Task: estimate the r2SCAN+rVV10 result for a cluster of 6 Mg atoms on adsorbate-free tetragonal W2N(001) isostructural with β-Mo2N (putative global minimum, unreacted with the surface) (remark: this method missed its lab check; a larger cell may hold a lower, longer shape; the program warned about an electronic state; the slab's magnetism may be an artefact; the surface is metastable, as it has a lower form).
Answer: binding energy per atom against isolated adatoms (positive if bound) 0.31 eV, energy to detach one atom as an isolated adatom 0.31 eV, energy per atom relative to the bulk metal -0.70 eV, binding energy per atom against free atoms (positive if bound) 2.52 eV, energy to split into adsorbed clusters of 4 and 2 atoms 0.30 eV and energy to split into adsorbed clusters of 3 and 3 atoms 0.60 eV

Task: estimate the HSE06 on r2SCAN+rVV10 geometries result for polar orthorhombic (Pca21) HfO2 with Gd on 6.25% of the cation sites and F on 3.12% of the anion sites (fully relaxed, single Hf30Gd2O62F2 SQS) (remark: not checked against measurements; 4f levels left out).
Answer: calculated band gap (counting any defect levels) 6.08 eV

Q: What does PBEsol give for the band of the symmetric Si-C stretch of CH3 bonded to Si (mixed with the symmetric Si-O stretch of O bonded to two Si; motion of the slab's own bonds; one mode per cell) at the reacting site after the step O-H* + SiMe3(NC4H8) → O-SiMe2(NC4H8)* + CH4 on α-cristobalite SiO2(101) with 4.9 single silanols per nm² (1.6 nm² cell) (remark: the product may have lower forms)?
A: The mean length of the stretching bonds is 1.857 Å.

Task: estimate the r2SCAN molecular dynamics result for one impact of a neutral 25 eV Kr atom on bare Si(100), with buckled dimers (p(2×2)) (incident along the normal, on a line that passes 1.79 Å from Si at the top and 0.84 Å from Si 1.4 Å below the top, slab at 0 K, depths below the host's highest atom, negative above it) (remark: one trajectory, not a mean).
Answer: kinetic energy of the slab (at 461.9 fs) 6.72 eV

Q: What does HSE06 give for Ga on In's site next to a vacancy of In in bixbyite In2O3 (Ia-3) (on the In site with 6 O neighbours at a mean 2.19 Å and the In site with 6 O neighbours at a mean 2.19 Å, net spin 3 μB at charge +2 and 2 μB at charge +1) (remark: the same atoms are lower as another defect; the carrier changes its orbital on the way; such barriers missed their lab check, and real ones can be far lower)?
A: The Marcus capture barrier (electron capture at charge +2) is 0.29 eV.

Task: estimate the rev-vdW-DF2//r2SCAN+rVV10 result for the etch step (*C)3CH + HCl(g) → (*C)2CHCl + *CH (HCl breaking the C-C back bond) on H-covered diamond(111) at 1 monolayer (H : top C = 1:1) (in-plane cell area of 0.88 nm²) (remark: not checked against measurements).
Answer: adsorption energy before reaction (negative if bound) -0.13 eV

Q: What does r2SCAN+rVV10 give for the reaction NH2* + H2O2 → OOH* + NH3 (surface group's replacement) on NH2/H-terminated AlN(10-10) (one NH2 per surface Al, one H per surface N) (simulation cell of area 0.93 nm²) (remark: not checked against measurements; other bonds change too)?
A: The activation barrier (from the adsorbed state) is 0.76 eV, the transition-state energy (relative to the separated reactants) is -0.10 eV and the reverse barrier (from an intermediate) is 0.21 eV.

Task: estimate the PBEsol result for the band of the symmetric C-H stretch of CH3 bonded to Si (the lower in wavenumber of 2 such; one mode per cell) at the reacting site after the step SiMe3(NMe2) → SiMe3* + NMe2* on bare (10-10) surface of GaN (simulation cell of 1.0 nm²) (remark: not checked against measurements; the product may have lower forms).
Answer: infrared intensity (per cell, field normal to the surface) 12 km/mol